First-principles data

Compound  Symmetry  System  Functional  Result
TmPt4Al  P4/mmm  no spin  r2SCAN meta-GGA  calculated density 16.98 g/cm3; total density of states (TDOS) at E$_F$ 0.195 per eV per atom
SnCs$_2$F$_4$  #63  -  r2SCAN+rVV10  calculated density 4.43 g/cm3; crystal binding energy relative to isolated atoms 4.01 eV/atom
Cs2Ag3I7  Pm  -  r2SCAN+rVV10  calculated density 5.05 g/cm3; energy above the convex hull of competing phases 47 meV per atom; crystal binding energy relative to isolated atoms 2.48 eV/atom
TlCdNi$_3$S$_2$  #166  -  DFT (PBEsol)  magnetic moment per atom 0.00 μ_B/atom